Within LAK on r²SCAN geometries, an O atom (bonded to 1 In and 2 Ga; 3.19 Å from the defect) at an O vacancy holding one H (charge +1; as H on metal; the missing O was bonded to 1 Ga and 3 Zn; nearest metals Ga at 1.7 Å, Zn at 2.0 Å, Zn at 2.3 Å, Zn at 2.6 Å and Ga at 3.8 Å) in low-density a-InGaZnO4 (ρ = 4.75 g/cm³) (remark: such values missed their lab check; a learned potential made the glass) is found to have a quadrupole coupling C_Q of ¹⁷O of 3.95 MHz.